- Cs2La2SSe3 [P3m1], As substituting for Se (site 2 of 3), 16.7% As: HSE06 hybrid DFT calculated largest gap near E$_F$ 1.009 eV, calculated E$_{gap}$ (HOMO-LUMO) 0.000 eV, total magnetization of the cell 1 μB, maximum local spin moment 0.407 μB